First-principles data

compound	space group	case	method	result
CoCu2	P-3m1	-	LDA	density of states within about 0.4 eV of the Fermi energy 0.862 states/eV per atom; electron spin polarization in an energy window around E_F -50.81 %; maximum local spin moment 1.401 μ_B
Si4As7N	R3	-	r²SCAN	density of states within about 0.4 eV of the Fermi energy 0.163 states/eV per atom
NiPtSb2	P-3m1	-	PBEsol	density of states within about 0.4 eV of the Fermi energy 0.527 states/eV per atom
Gd3AlO	P-4m2	-	r²SCAN	density of states within about 0.4 eV of the Fermi energy 0.532 states/eV per atom; maximum local spin moment 7.099 μ_B
AuPdSn	Pmn21	at the lattice parameters of AuInSn	r²SCAN	density of states within about 0.4 eV of the Fermi energy 0.494 states/eV per atom; Drude ħω_p (rms average over x, y and z) 4.606 eV; direction-averaged ρλ 15.30 10⁻¹⁶ Ω m²
VNi2	Cmcm	-	AM05	density of states within about 0.4 eV of the Fermi energy 0.982 states/eV per atom; electron spin polarization in an energy window around E_F -1.17 %; maximum local spin moment 0.347 μ_B
TiMo3Se2Te6	P3m1	-2% uniaxial strain along [1-100]	LDA	density of states within about 0.4 eV of the Fermi energy 0.336 states/eV per atom
Zr3PdAu5Al3	Imm2	-	r2SCAN+rVV10	density of states within about 0.4 eV of the Fermi energy 0.299 states/eV per atom
BaLaTeS	C2/m	-	PBEsol	density of states within about 0.4 eV of the Fermi energy 0.473 states/eV per atom; Voigt–Reuss–Hill shear modulus 28.24 GPa; VRH-averaged elastic modulus E 71.81 GPa; largest normal-mode wavenumber at the simulation cell's Brillouin-zone center 208.6 cm^-1; excess enthalpy over a mechanical mixture of R-3m BaLaTe2 and R-3m BaLaS2 52.47 meV/atom; Hill-averaged Poisson ratio 0.271
Nb2V3Zn	Amm2	-	PBEsol	density of states within about 0.4 eV of the Fermi energy 1.164 states/eV per atom; Voigt–Reuss–Hill shear modulus 36.14 GPa; VRH-averaged elastic modulus E 101.4 GPa; largest normal-mode wavenumber at the simulation cell's Brillouin-zone center 279.0 cm^-1; excess enthalpy over a mechanical mixture of Cmmm V5Zn and Cmmm Nb5Zn 47.44 meV/atom; Hill-averaged Poisson ratio 0.402
MgInGa4S8	F-43m	-3% axial strain along [111] at fixed cross-section	PBEsol+D3(BJ)	density of states within about 0.4 eV of the Fermi energy 0.174 states/eV per atom
Ag3PoF	Pm-3m	-	LDA	density of states within about 0.4 eV of the Fermi energy 0.211 states/eV per atom